Simulation summary

Task: estimate the WC result for zirconium manganese boride (Zr₂MnB₄) (Immm) (remark: doubtful: it includes the strain energy of another functional's geometry).
Answer: ΔH_mix relative to Zr₃B₄ (Immm) and Mn₃B₄ (Immm) 234.2 meV per atom